DFT results

crystal; symmetry; theory; result
ZnIn2Se2S2; C2; r2SCAN+rVV10; "electron mass (at 6° from a) 0.17 m_e; electron mass (at 6° from the normal to the ab plane) 0.19 m_e; electron mass (along b) 0.21 m_e"
C18H36La2O18S6; P-1, No. 2; r2SCAN+rVV10 shifted to the HSE06 gap; "refractive index at long wavelengths 1.70; electronic permittivity 2.90; refractive index at 589 nm 1.72; birefringence at long wavelengths 0.122; birefringence at 589 nm 0.129; Abbe number 47"
Ti2V4In3N3; C2/c, No. 15; r2SCAN; formation energy -0.91 eV/atom
Nb6WMo5; Immm, No. 71; r2SCAN; states at the Fermi level 0.56 per eV per atom